Calculated properties

At the PBEsol level, Ti2Hf4CN5 (P-3m1, no. 164) shows a calculated band gap of 0.0 eV.
Experimentally, TiO2 (anatase, I41/amd) has a band gap of 3.3 eV. At the HSE06 level, titanium(IV) oxide (P42/nmc, no. 137) shows a calculated band gap of 4.0 eV.
When unstrained Li2O (Fm-3m) is measured, the band gap is 8.0 eV (single crystal). At the WC level, Li2O (Fm-3m) (+2.4% biaxial strain in the (110) plane) shows a calculated band gap of 4.7 eV.
According to r2SCAN+D3(BJ), SnGe3 (P-6m2, no. 187) has a calculated band gap of 0.0 eV.